CuIn (space group Pnma) by r²SCAN → ΔE_f 0.01 eV/atom
Y₃O₄Br (space group Cmcm), (001) surface by r²SCAN (remark: may be polar) → surface energy per unit area 1.22 J m-2